Calculated properties

harmonic transition-state theory on rev-vdW-DF2 predicts that the dissociation step *Zn(C2H5)2F → *Zn(C2H5)F + *C2H5 on the (0001) facet of Ru (remark: this method missed its lab check on barriers) has a base-10 logarithm of the forward reaction rate constant in s⁻¹ at 200 °C of 12.2, a base-10 logarithm of the forward reaction rate constant in s⁻¹ at 300 °C of 12.3, a base-10 logarithm of the forward reaction rate constant in s⁻¹ at 400 °C of 12.4 and a log10 of the reverse rate coefficient in s⁻¹ per surface site at 300 °C, for unit coverages of the reacting species of 6.8. harmonic transition-state theory on RPBE//rev-vdW-DF2 predicts that the reaction AlH(Cp)* → AlH* + (Cp)* on Al/Co-terminated CoAl(110) has a base-10 logarithm of the forward reaction rate constant in s⁻¹ at 200 °C of 6.6, a base-10 logarithm of the forward reaction rate constant in s⁻¹ at 300 °C of 7.8, a base-10 logarithm of the forward reaction rate constant in s⁻¹ at 400 °C of 8.6 and a log10 of the reverse rate coefficient in s⁻¹ per surface site at 300 °C, for unit coverages of the reacting species of 7.6. harmonic transition-state theory on r²SCAN+rVV10//rev-vdW-DF2 gives Al(CH3)2(a) + MoBr4(a) → Al(CH3)2Br(a) + MoBr3(a) on a Mo(110) surface (remark: the same calculation in rev-vdW-DF2 missed its lab check on barriers; only an estimate, as no saddle converged; a reactant or product has no intact minimum) a log10 of the forward reaction rate per site in s⁻¹ at unit coverages and 200 °C of 3.4, a log10 of the forward reaction rate per site in s⁻¹ at unit coverages and 300 °C of 4.8 and a log10 of the forward reaction rate per site in s⁻¹ at unit coverages and 400 °C of 5.9. harmonic transition-state theory on optB88-vdW//rev-vdW-DF2 gives the reaction Ta(CH3O)* + H* → Ta* + CH3OH* on Si-terminated TaSi2(10-12) (remark: the same calculation in rev-vdW-DF2 missed its lab check on barriers; the saddle is only one stage's, and another may be higher; DFT didn't follow the whole path) a log10 of the forward reaction rate per site in s⁻¹ at unit coverages and 200 °C of -13.3, a log10 of the forward reaction rate per site in s⁻¹ at unit coverages and 300 °C of -8.8, a log10 of the forward reaction rate per site in s⁻¹ at unit coverages and 400 °C of -5.6 and a log10 of the reverse rate coefficient in s⁻¹ per surface site at 300 °C, for unit coverages of the reacting species of 12.2. harmonic transition-state theory on optB88-vdW//rev-vdW-DF2 gives the reaction Ti(CH3)(NH2)Cl3* → Ti(CH3)Cl3* + NH2* on N/Ti-terminated TiN(100) (remark: the same calculation in rev-vdW-DF2 missed its lab check on barriers) a base-10 logarithm of the forward reaction rate constant in s⁻¹ at 200 °C of 0.3, a base-10 logarithm of the forward reaction rate constant in s⁻¹ at 300 °C of 2.4, a base-10 logarithm of the forward reaction rate constant in s⁻¹ at 400 °C of 3.9 and a log10 of the reverse rate coefficient in s⁻¹ per surface site at 300 °C, for unit coverages of the reacting species of 3.7. harmonic transition-state theory on rev-vdW-DF2 predicts that the reaction Rh(C2H4)2(Cp)* → Rh(C2H4)2* + (Cp)* on Rh(111) precovered with 12.7 H per nm² (lateral cell area: 1.57 nm²) (remark: this method missed its lab check on clean surfaces' barriers; DFT didn't follow the whole path; the saddle is mainly another motion than the bond's breaking; may be too fast, as any rise to the separated fragments isn't counted) has a base-10 logarithm of the forward reaction rate constant in s⁻¹ at 200 °C of 8.1, a base-10 logarithm of the forward reaction rate constant in s⁻¹ at 300 °C of 8.9 and a base-10 logarithm of the forward reaction rate constant in s⁻¹ at 400 °C of 9.4. harmonic transition-state theory on r²SCAN+rVV10//rev-vdW-DF2 predicts that the reaction between adsorbed Al(N(CH3)2)3 and adsorbed TiF4 yielding Al(N(CH3)2)3F and TiF3 adsorbates on aluminum-terminated Al3Ti(110) (remark: the same calculation in rev-vdW-DF2 missed its lab check on barriers; only an estimate, as no saddle converged) has a log10 of the forward reaction rate per site in s⁻¹ at unit coverages and 200 °C of -2.2, a log10 of the forward reaction rate per site in s⁻¹ at unit coverages and 300 °C of 0.5 and a log10 of the forward reaction rate per site in s⁻¹ at unit coverages and 400 °C of 2.5. harmonic transition-state theory on optB88-vdW//rev-vdW-DF2 gives SiF3I* dissociation to SiF3* + I* on the NiSi(111) surface exposing both Ni and Si (remark: the same calculation in rev-vdW-DF2 missed its lab check on barriers) a base-10 logarithm of the forward reaction rate constant in s⁻¹ at 200 °C of 8.9, a base-10 logarithm of the forward reaction rate constant in s⁻¹ at 300 °C of 9.5, a base-10 logarithm of the forward reaction rate constant in s⁻¹ at 400 °C of 9.9, a log10 of the reverse rate coefficient in s⁻¹ per surface site at 300 °C, for unit coverages of the reacting species of -3.8 and a log10 of the reactive uptake coefficient per gas-surface collision at T = 300 °C of -2.9. harmonic transition-state theory on r²SCAN+rVV10//rev-vdW-DF2 predicts that surface decomposition of SiF3I* to SiF3* + I* on the Si termination of tetragonal-phase MoSi2(112) (remark: the same calculation in rev-vdW-DF2 missed its lab check on barriers) has a base-10 logarithm of the forward reaction rate constant in s⁻¹ at 200 °C of 8.3, a base-10 logarithm of the forward reaction rate constant in s⁻¹ at 300 °C of 9.0, a base-10 logarithm of the forward reaction rate constant in s⁻¹ at 400 °C of 9.5, a log10 of the reverse rate coefficient in s⁻¹ per surface site at 300 °C, for unit coverages of the reacting species of -4.2 and a log10 of the reactive uptake coefficient per gas-surface collision at T = 300 °C of -4.1. harmonic transition-state theory on RPBE//rev-vdW-DF2 gives the reaction Ni(Cp)* → Ni* + (Cp)* on Al/Ni-terminated NiAl(110) precovered with 2.1 I per nm² (lateral cell area: 0.94 nm²) (remark: only an estimate, as no saddle converged) a base-10 logarithm of the forward reaction rate constant in s⁻¹ at 200 °C of -6.9, a base-10 logarithm of the forward reaction rate constant in s⁻¹ at 300 °C of -3.5, a base-10 logarithm of the forward reaction rate constant in s⁻¹ at 400 °C of -1.0 and a log10 of the reverse rate coefficient in s⁻¹ per surface site at 300 °C, for unit coverages of the reacting species of 9.4. harmonic transition-state theory on r²SCAN+rVV10//rev-vdW-DF2 predicts that the reaction Hdmap* → dmap* + H* on Ni-terminated δ-Ni2Si(100) (axes b < a < c) (Hdmap: 1-dimethylamino-2-propanol, dmap: 1-dimethylamino-2-propoxide) (remark: the same calculation in rev-vdW-DF2 missed its lab check on barriers) has a base-10 logarithm of the forward reaction rate constant in s⁻¹ at 200 °C of 4.5, a base-10 logarithm of the forward reaction rate constant in s⁻¹ at 300 °C of 5.9, a base-10 logarithm of the forward reaction rate constant in s⁻¹ at 400 °C of 6.9, a log10 of the reverse rate coefficient in s⁻¹ per surface site at 300 °C, for unit coverages of the reacting species of 1.4 and a log10 of the reactive uptake coefficient per gas-surface collision at T = 300 °C of 0.0. harmonic transition-state theory on optB88-vdW//rev-vdW-DF2 gives the reaction Al(CH3CH(CH2)CH3)F* → AlF* + CH3CH(CH2)CH3* on Al-terminated Al3Ta(110) (remark: the same calculation in rev-vdW-DF2 missed its lab check on barriers; the saddle has no imaginary mode on a rigid slab) a base-10 logarithm of the forward reaction rate constant in s⁻¹ at 200 °C of 4.2, a base-10 logarithm of the forward reaction rate constant in s⁻¹ at 300 °C of 5.8, a base-10 logarithm of the forward reaction rate constant in s⁻¹ at 400 °C of 6.9 and a log10 of the reverse rate coefficient in s⁻¹ per surface site at 300 °C, for unit coverages of the reacting species of 11.7. harmonic transition-state theory on rev-vdW-DF2 gives the decomposition of adsorbed Al(N(CH3)2)Cl2 to adsorbed AlCl2 and N(CH3)2 on aluminum-terminated RuAl(100) (remark: this method missed its lab check on barriers) a base-10 logarithm of the forward reaction rate constant in s⁻¹ at 200 °C of 0.1, a base-10 logarithm of the forward reaction rate constant in s⁻¹ at 300 °C of 2.5, a base-10 logarithm of the forward reaction rate constant in s⁻¹ at 400 °C of 4.2, a log10 of the reverse rate coefficient in s⁻¹ per surface site at 300 °C, for unit coverages of the reacting species of 11.5 and a log10 of the reactive uptake coefficient per gas-surface collision at T = 300 °C of 0.0. harmonic transition-state theory on r²SCAN+rVV10//rev-vdW-DF2 gives the surface step WHCl5* + H* → WCl5* + H2* on the (110) face of tungsten (remark: the same calculation in rev-vdW-DF2 missed its lab check on barriers; a pose with a barely broken bond is lower; only an estimate, as no saddle converged) a log10 of the forward reaction rate per site in s⁻¹ at unit coverages and 200 °C of -6.8, a log10 of the forward reaction rate per site in s⁻¹ at unit coverages and 300 °C of -3.5 and a log10 of the forward reaction rate per site in s⁻¹ at unit coverages and 400 °C of -1.1. harmonic transition-state theory on RPBE//rev-vdW-DF2 predicts that the reaction Al(N(CH3)2)3Cl* → Al(N(CH3)2)2Cl* + N(CH3)2* on Al/Rh-terminated RhAl(110) (remark: the barrier may be too low, as DFT didn't follow the whole path) has a base-10 logarithm of the forward reaction rate constant in s⁻¹ at 200 °C of 4.5, a base-10 logarithm of the forward reaction rate constant in s⁻¹ at 300 °C of 5.9, a base-10 logarithm of the forward reaction rate constant in s⁻¹ at 400 °C of 6.9 and a log10 of the reverse rate coefficient in s⁻¹ per surface site at 300 °C, for unit coverages of the reacting species of -2.1. harmonic transition-state theory on RPBE//rev-vdW-DF2 predicts that the reaction cyclo[CH(SiCl)CHCHCHCH]* → cyclo[CH(Si)CHCHCHCH]* + Cl* on Si-terminated C54-TiSi2(111) has a base-10 logarithm of the forward reaction rate constant in s⁻¹ at 200 °C of 0.4, a base-10 logarithm of the forward reaction rate constant in s⁻¹ at 300 °C of 2.2, a base-10 logarithm of the forward reaction rate constant in s⁻¹ at 400 °C of 3.4 and a log10 of the reverse rate coefficient in s⁻¹ per surface site at 300 °C, for unit coverages of the reacting species of 7.0.